Simulation summary

crystal; symmetry; case; theory; remark; result
2H-WSe2; P63/mmc, #194; neutral vacancy on the tungsten sublattice (V_W), 24-atom simulation cell; PBE; doubtful: the moment doesn't fit the electron count, so bands are partly filled on this k-mesh; "total spin moment per cell 0.761 Bohr magnetons; largest single-site spin moment (m_max) 0.158 Bohr magnetons"
nevskite (BiSe); -; lead-on-bismuth substitution (Pb_Bi) (site 1 of 3), substitution level 1/18; LDA; doubtful; "total spin moment per cell 0.499 Bohr magnetons; largest single-site spin moment (m_max) 0.069 Bohr magnetons"
Ga2SeS; P-6m2, #187; tin-on-gallium substitution (Sn_Ga) (next to 1 Ga and 3 Se), substitution level 1/16; LDA; doubtful; "total spin moment per cell 0.002 Bohr magnetons; largest single-site spin moment (m_max) 0.000 Bohr magnetons"
SrHfO3; Pnma, #62; neutral vacancy on the hafnium sublattice (V_Hf), 40-atom simulation cell; PBEsol; -; "total spin moment per cell 4 Bohr magnetons; largest single-site spin moment (m_max) 0.427 Bohr magnetons"
CsK3Br4; Im-3m, #229; tellurium-on-bromine substitution (Te_Br), substitution level 1/16; LDA; -; "total spin moment per cell 1 Bohr magnetons; largest single-site spin moment (m_max) 0.763 Bohr magnetons"
LaYNb2O8; C2, #5; neutral vacancy on the niobium sublattice (V_Nb) (site 1 of 2), 24-atom simulation cell; PBE; -; "total spin moment per cell 5 Bohr magnetons; largest single-site spin moment (m_max) 0.922 Bohr magnetons"
MgSe2O5; Pbcn, #60; indium-on-selenium substitution (In_Se), substitution level 1/8; LDA; -; "total spin moment per cell 1 Bohr magnetons; largest single-site spin moment (m_max) 0.275 Bohr magnetons"
ZnS; Cm; neutral Zn vacancy (site 1 of 5), 30-atom cell; r2SCAN; doubtful; "total spin moment per cell 0.192 Bohr magnetons; largest single-site spin moment (m_max) 0.037 Bohr magnetons"
A-La2O3; -; neutral lanthanum interstitial (La_i), 30-atom simulation cell; PBE; doubtful: the moment doesn't fit the electron count, so bands are partly filled on this k-mesh; "total spin moment per cell 0.625 Bohr magnetons; largest single-site spin moment (m_max) 0.189 Bohr magnetons"
TiVAl2O6; R-3; Ru substituting for Ti, 1 in 4; PBEsol; -; "total spin moment per cell 10 Bohr magnetons; largest single-site spin moment (m_max) 2.114 Bohr magnetons"
Sr2LaRuO6; R-3, #148; hafnium-on-lanthanum substitution (Hf_La), substitution level 1/4; r2SCAN+D3(BJ); "not the ground state; doubtful"; total spin moment per cell 11 Bohr magnetons
BiSbSe2; P3m1, #156; neutral antisite selenium on the bismuth sublattice (Se_Bi) (site 2 of 3), 36-atom simulation cell; PBE+D3(BJ); doubtful; "total spin moment per cell 0.333 Bohr magnetons; largest single-site spin moment (m_max) 0.065 Bohr magnetons"
In2Ga2Se3Te; P3m1, #156; antimony-on-selenium substitution (Sb_Se) (site 1 of 3), substitution level 1/12; LDA; doubtful; "total spin moment per cell 0.207 Bohr magnetons; largest single-site spin moment (m_max) 0.099 Bohr magnetons"
cotunnite-type CaH2; Pnma; neutral H vacancy (11-fold site), 24-atom cell; PW91; doubtful; "total spin moment per cell 1 Bohr magnetons; largest single-site spin moment (m_max) 0.029 Bohr magnetons"
NaBiTi2O6; R3, #146; antimony-on-titanium substitution (Sb_Ti) (3-fold site), substitution level 1/8; BLYP; -; "total spin moment per cell 0.923 Bohr magnetons; largest single-site spin moment (m_max) 0.181 Bohr magnetons"
LiC; Immm, #71; neutral vacancy on the lithium sublattice (V_Li), 32-atom simulation cell; PW91; -; "total spin moment per cell 0.984 Bohr magnetons; largest single-site spin moment (m_max) 0.050 Bohr magnetons"
Mg2ZnO3; P-3m1, #164; nitrogen-on-oxygen substitution (N_O) (next to 1 Mg and 4 Zn), 16.7% N doping; r2SCAN; -; "total spin moment per cell 0.938 Bohr magnetons; largest single-site spin moment (m_max) 0.521 Bohr magnetons"
Li6ZnO4; P42/nmc, #137; neutral hydrogen interstitial (H_i), 44-atom simulation cell; PBE+D3(BJ); -; "total spin moment per cell 1 Bohr magnetons; largest single-site spin moment (m_max) 0.158 Bohr magnetons"
SnGe2Si3N8; Pm; Bi substituting for Ge (site 1 of 2), 1 in 4; PBEsol; doubtful; "total spin moment per cell 0.124 Bohr magnetons; largest single-site spin moment (m_max) 0.027 Bohr magnetons"
Sn2S3Se; Imm2, #44; nitrogen-on-sulfur substitution (N_S) (site 3 of 3), substitution level 1/12; r2SCAN+rVV10; -; "total spin moment per cell 1 Bohr magnetons; largest single-site spin moment (m_max) 0.602 Bohr magnetons"
In2GaAlO6; P-6m2; neutral In vacancy, 30-atom cell; LDA; -; "total spin moment per cell 3 Bohr magnetons; largest single-site spin moment (m_max) 0.214 Bohr magnetons"
In5AlN6; P3m1, #156; neutral vacancy on the indium sublattice (V_In) (site 2 of 5), 36-atom simulation cell; LAK; -; "total spin moment per cell 3 Bohr magnetons; largest single-site spin moment (m_max) 0.580 Bohr magnetons"
InAlAs2; Ima2; neutral Al-on-As antisite (next to 1 Al and 3 In), 32-atom cell; PBEsol; doubtful; total spin moment per cell 0.004 Bohr magnetons
Sr4PtO6; R-3c, #167; rhodium-on-platinum substitution (Rh_Pt), substitution level 1/4; PBE; -; "total spin moment per cell 1 Bohr magnetons; largest single-site spin moment (m_max) 0.439 Bohr magnetons"
MgZnO2; P3m1, #156; neutral vacancy on the zinc sublattice (V_Zn), 36-atom simulation cell; MS2; -; "total spin moment per cell 2 Bohr magnetons; largest single-site spin moment (m_max) 0.275 Bohr magnetons"
GeSi3; C2, #5; neutral fluorine interstitial (F_i), 24-atom simulation cell; PBEsol; doubtful; "total spin moment per cell 0.002 Bohr magnetons; largest single-site spin moment (m_max) 0.000 Bohr magnetons"
CrN; I4/mmm, #139; neutral vacancy on the chromium sublattice (V_Cr), 32-atom simulation cell; PBE; -; "total spin moment per cell 2.409 Bohr magnetons; largest single-site spin moment (m_max) 1.949 Bohr magnetons"
InGaAlAs3; Cm, #8; neutral vacancy on the arsenic sublattice (V_As) (next to 2 Al, 1 Ga and 1 In), 36-atom simulation cell; PBE+D3; doubtful: the moment doesn't fit the electron count, so bands are partly filled on this k-mesh; "total spin moment per cell 0.575 Bohr magnetons; largest single-site spin moment (m_max) 0.169 Bohr magnetons"
MgZnTe2; P3m1, #156; neutral vacancy on the zinc sublattice (V_Zn) (site 2 of 2), 32-atom simulation cell; PBE; doubtful; total spin moment per cell 0.094 Bohr magnetons
ScCl3; R-3, #148; neutral vacancy on the chlorine sublattice (V_Cl), (0001)-oriented, in-plane biaxial strain of +1.5%, supercell size 32 atoms; PBE+D3(BJ); -; "total spin moment per cell 1 Bohr magnetons; largest single-site spin moment (m_max) 0.138 Bohr magnetons"
chalcopyrite LiGaTe2; I-42d; Ge substituting for Ga, 1 in 10; mBJ; -; "total spin moment per cell 1 Bohr magnetons; largest single-site spin moment (m_max) 0.143 Bohr magnetons"
cubic BaF2; Fm-3m; K substituting for Ba, 1 in 8; r2SCAN; -; "total spin moment per cell 1 Bohr magnetons; largest single-site spin moment (m_max) 0.093 Bohr magnetons"